{"formula": "tetragonal ordered Ba0.5Sr0.5TiO3", "sg": "#123", "xc": "r2SCAN meta-GGA", "remark": "doubtful", "direction-averaged hole mass mh (harmonic mean) [m_e]": 1.175}